First-principles data

## Sc-doped polar orthorhombic ZrO2 (Pca2₁) with Sc on 12.5% of cation sites and charge-compensating vacancies on 3.12% of O sites, (111) film, 0% biaxial strain, Zr28Sc4O62 SQS cell, single domain, axis 1 = long axis, axis 3 ∥ P (fluorite reference)
DFT-LDA results
remark: not checked against measurements; the polar phase is strongly distorted; functionals disagree widely
piezoelectric charge constant d33,f of a clamped film, perpendicular to the film plane: 5.03 pm/V